Computed values

With HSE06 + spin-orbit coupling, we obtain for holes in vacancy-ordered double perovskite Cs2PtBr6 (Fm-3m) a Seebeck coefficient at 600 K (doping 1e+18 per cm³) of 766 μV/K, a Seebeck coefficient at 600 K (doping 1e+19 per cm³) of 568 μV/K, a Seebeck coefficient at 600 K (doping 1e+20 per cm³) of 372 μV/K and a Seebeck coefficient at 600 K (doping 1e+21 per cm³) of 191 μV/K.
Calculations on InIrSe3 (R-3, #148) with r²SCAN+rVV10 and r²SCAN yield a hole polaron mass of 1.3 m_e.
Calculations on Ir-193 Mossbauer data on Sr2IrC (Immm, #71) with r²SCAN+rVV10 yield a quadrupole splitting (Ir) of -13.80 mm/s, a field gradient Vzz (Ir) of -89.5 ×10²¹ V/m² and a field gradient's asymmetry (Ir) of 0.01.
With r2SCAN, we obtain for NaLi4AuO4 (C2/m, #12) a field gradient Vzz (Au) of 18.3 ×10²¹ V/m² and a field gradient's asymmetry (Au) of 0.19.
With r2SCAN, we obtain for Sr5In2Ga (Pbam, #55) a quadrupole coupling size (Ga) of 23.5 MHz and a highest NQR line (Ga) of 12.8 MHz.
With r²SCAN + spin-orbit coupling, we obtain for W4FeIr5 (P4/mmm) a magnetic anisotropy constant of 0.48 MJ/m³.
Calculations on MgCrSi2O6 (C2/c, #15) with r²SCAN + spin-orbit coupling yield an orbital moments (spins along [1 0 −0.57], Cr) of -0.031 μB.
With r²SCAN + spin-orbit coupling, we obtain for clinopyroxene NaGe2VO6 a magnetic anisotropy constant of 0.0002 MJ/m³ and a magnetic anisotropy energy of 0.0001 meV per magnetic atom.
Calculations on HfZrAu (P4/mmm) with r2SCAN yield a field gradient Vzz (Hf) of 3.52 ×10²¹ V/m², a quadrupole coupling size (Hf) of 287 MHz and a highest NQR line (Hf) of 61.5 MHz.
With r²SCAN+rVV10, we obtain for Y6PtGe2Se3 (C2/m, #12) a net magnetic moment of 0.00 μB/atom.
Calculations on Ba5P3 (P63/mcm, #193) with r²SCAN+rVV10 yield a mean electron effective mass of 0.67 m_e.
Calculations on a substitutionally disordered alloy of CdSnAs1.5P0.5 (I-42d, #122) with HSE06 yield a calculated band gap of 0.49 eV.
With r²SCAN+rVV10, we obtain for MoSe2 on Bi2Te3 an interface dipole of 0.009 eV.
Calculations on substitutional fluorine on the oxygen site in MgAl2TiO6 (R3, #146) (9b site (0.06, 0.7, 0.28), under growth conditions most favorable to the defect) with r²SCAN with HSE06 band edges (remark: further charges may be stable) yield a formation energy with Fermi level at valence band top (charge 0) of 0.75 eV.
Calculations on CaVP4O12 (C2/c, #15) (T = 300 K) with r²SCAN+U yield a frequency below which heat is carried (50%) of 51 cm-1 and a frequency below which heat is carried (90%) of 221 cm-1.
With r²SCAN+rVV10, we obtain for La4IrAsTe2 (P2/m, #10) (remark: metallic, and in good metals electrons carry most of the heat) a longitudinal sound speed of 3.57 km/s, a transverse sound speed of 1.76 km/s, a mean sound speed of 1.97 km/s, a Debye temperature of 186 K and a minimum lattice thermal conductivity of 0.40 W/(m K).
Calculations on Ti3Te2Se2 (C2/m, #12) with r2SCAN yield a spin wave stiffness of 3130 meV Å² and an exchange stiffness of 4.0 pJ/m.
With r2SCAN, we obtain for Sc2Mn3Ir (C2/m) a resistivity times mean free path along best axis of 10.8 ×10⁻¹⁶ Ω m².
With HSE06, we obtain for a phosphorus–phosphorus defect pair (P_C–P_C) in diamond (C) a binding energy (positive if they attract) (P_C(0) + P_C(+1) → P_C–P_C(+1)) of -1.00 eV.
Calculations on Na2PbHgCl6 (R3, #146) with r²SCAN+rVV10 yield a field gradient Vzz (Hg) of 3.10 ×10²¹ V/m², a field gradient's asymmetry (Hg) of 0.00, a quadrupole coupling size (Hg) of 29.0 MHz and a highest NQR line (Hg) of 14.5 MHz.
With r2SCAN, we obtain for Ti3Rh2Ir (P4/mmm, #123) a field gradient Vzz (Ir) of -2.16 ×10²¹ V/m², a field gradient's asymmetry (Ir) of 0.00, a quadrupole coupling size (Ir) of 42.6 MHz and a highest NQR line (Ir) of 21.3 MHz.
With r²SCAN + spin-orbit coupling, we obtain for FeRu2Ir9 (P4/mmm) a magnetic anisotropy constant of 1.71 MJ/m³ and a magnetic anisotropy energy of 1.8 meV per magnetic atom.
Calculations on Li2HgCl4 (P-42m) with r²SCAN+rVV10 yield a field gradient Vzz (Hg) of -2.58 ×10²¹ V/m² and a field gradient's asymmetry (Hg) of 0.00.
Calculations on AgCu2SbSe4 (I-42m, #121) with HSE06 + spin-orbit coupling yield a undoped conductivity over relaxation time (a, 300 K) of 0.0048 ×10¹⁸ per Ω m s, a undoped conductivity over relaxation time (a, 600 K) of 0.18 ×10¹⁸ per Ω m s, a undoped conductivity over relaxation time (a, 900 K) of 0.76 ×10¹⁸ per Ω m s, a undoped conductivity over relaxation time (c, 300 K) of 0.0060 ×10¹⁸ per Ω m s, a undoped conductivity over relaxation time (c, 600 K) of 0.21 ×10¹⁸ per Ω m s and a undoped conductivity over relaxation time (c, 900 K) of 0.83 ×10¹⁸ per Ω m s.
With r²SCAN+rVV10 shifted to the HSE06 gap, we obtain for Cs2LiTiSb2 (Ibam, #72) a direct absorption at 589 nm of 9.1 per μm.
Calculations on Pt3Sn2Bi (Cmcm, #63) with r2SCAN yield a field gradient's asymmetry (Bi) of 0.11.
With r²SCAN+rVV10 with HSE06 band edges, we obtain for a Fm-3m NiSi2 (110) contact to Cmc21 Bi2SiO5 (100) (remark: this method failed a lab check: a barrier's change between two metals on one substrate) an electron barrier of 0.65 eV.
With r2SCAN, we obtain for SrAg2AsS4 (I222) a formation energy of -0.64 eV/atom.
With r2SCAN, we obtain for Au-197 Mossbauer data on Rb3AuF8 (P63mc, #186) a quadrupole splitting (Au) of -0.08 mm/s, a field gradient Vzz (Au) of -0.76 ×10²¹ V/m² and a field gradient's asymmetry (Au) of 0.00.
Calculations on Fr2HgSe2 (Pbam, #55) with r²SCAN+rVV10 yield a field gradient Vzz (Hg) of -72.6 ×10²¹ V/m², a field gradient's asymmetry (Hg) of 0.00, a quadrupole coupling size (Hg) of 680 MHz and a highest NQR line (Hg) of 340 MHz.
Calculations on Cr4AsP3 (Pmm2, #25) with r²SCAN + spin-orbit coupling yield a magnetic anisotropy constant of 0.12 MJ/m³ and a magnetic anisotropy energy of 0.023 meV per magnetic atom.
With r²SCAN + spin-orbit coupling, we obtain for PdCr3Te8 (R-3m, #166) an orbital moments (spins along c, Pd) of -0.006 μB, an orbital moments (spins along c, Cr) of 0.008 μB, an orbital moments (spins along a, Pd) of -0.012 μB and an orbital moments (spins along a, Cr) of 0.012 μB.